| crystal | case | functional | remark | quadrupole coupling C_Q of ¹⁷O [MHz] |
|---|---|---|---|---|
| a-InGaZnO4 cooled at a rate of 3 × 10¹² K/s | O atom (bonded to 1 In and 2 Ga; 2.68 Å from the defect) at interstitial H (charge -1; as a hydroxyl; nearest metals Ga at 2.5 Å, Zn at 2.5 Å, In at 2.6 Å, In at 2.6 Å and Zn at 3.3 Å) | LAK on r2SCAN geometries | such values missed their lab check; a learned potential made the glass; it may ionize in a larger cell; metals trap two of the electrons, and in HSE06 such forms are almost never as stable as charge +1 | 5.33 |